crystal	symmetry	system	functional	result
γ-Ba4Ta2O9	P63/m	Sc-for-Ta substitution, substituted fraction x = 1/4	BEEF-vdW	computed largest gap near E_F 4.002 eV; computed energy gap between occupied and unoccupied states 0.000 eV
La2PdCu3Sn4	C222	Sb-for-Sn substitution (site 2 of 3), substituted fraction x = 1/12	HISS	average DOS within approximately ±0.4 eV of the Fermi level 0.329 states/eV per atom